glassy InGaZnO₄, O atom (neighbours Ga at 1.83 Å (which has 4 O), Zn at 1.93 Å (3 O), Zn at 2.01 Å (4 O); 3.04 Å from the defect) at interstitial H (charge -1; as H on metal; nearest metals Zn at 1.7 Å, Zn at 1.7 Å, Ga at 2.8 Å, Zn at 3.4 Å and Ga at 3.5 Å) | DFT (r2SCAN) (remark: such values missed their lab check; a learned potential made the glass; usually not the lowest form at this charge; includes a lasting rearrangement of the glass) | quadrupole coupling C_Q of ¹⁷O 4.79 MHz | field-gradient asymmetry η 0.63
amorphous oxide with a metal composition of In:Ga:Zn = 5:1:3, O atom (bonded to 3 In at 2.07 to 2.12 Å), quenched, defect-free, sample ID 4 | r2SCAN with semicore states (remark: such values missed their lab check; a learned potential made the glass) | quadrupole coupling C_Q of ¹⁷O 3.73 MHz